Computed values

zinc-blende ZnSe in F-43m, neutral Li interstitial, 32-atom cell
functional: PBEsol
maximum host-atom displacement: 0.072 Å

bcc Fe, (001) surface, thickness t = 9.9 Å
functional: PBE
average DOS within approximately ±0.2 eV of the Fermi level: 1.115 states/eV per atom
spin polarization near E_F: -18.29 %
maximum site-projected spin moment: 2.937 μ_B